DFT results

formula & case & theory & remark & segregation energy relative to the middle of the film (negative if favorable) [eV per N] \\
\hline
m-Hf0.5Zr0.5O2 (001) slab in vacuum (P21/c, 6 cation layers) & Hf and Zr in alternate planes, 2×1 cell, bare, doped with 1 N for O and 1 F for O per 53 Å² cell, dopants in the second cation layer at the face with the lower vacuum level before doping & r²SCAN on r²SCAN+rVV10 geometries & the same calculation in r2SCAN+rVV10 missed its lab check & -0.011 \\
free-standing ZrO2 slab (parent phase: tetragonal P42/nmc, orientation: (101), cation layers: 6) & indexed on a 3.6 × 3.6 × 5.2 Å cell, bare, doped with 1 N for O and 1 F for O per 45 Å² cell, dopants in the second cation layer & r²SCAN on r²SCAN+rVV10 geometries & the same calculation in r2SCAN+rVV10 missed its lab check & -0.208 \\
unsupported 6-cation-layer slab model of the rutile (P42/mnm) SnO2 (110) surface & 2 × 1 lateral supercell, no passivation, N_O ×2 and V_O ×1 per 43 Å² cell, dopants in the second cation plane & one-shot HSE06 on r²SCAN+rVV10 orbitals and geometries & the same calculation in r2SCAN+rVV10 missed its lab check & -0.077 \\
a free-standing (110) film of 6 cation layers cut from rutile (P42/mnm) TiO2 & 2×1 cell, bare, doped with 2 N for O and 1 O vacancy per 38 Å² cell, dopants in the second cation layer & r²SCAN on r²SCAN+rVV10 geometries & the same calculation in r2SCAN+rVV10 missed its lab check & -0.016 \\